{"compound": "NaBaP", "space_group": "P4/nmm, tetragonal", "method": "DFT-PBEsol", "m_h* (harmonic average over directions) [m0]": 0.304, "shear modulus (VRH average) [GPa]": 19.98, "Hill Young's modulus E_H [GPa]": 50.40, "elastic stiffness coefficient c11 [GPa]": 69.27, "elastic stiffness coefficient c12 [GPa]": 14.78}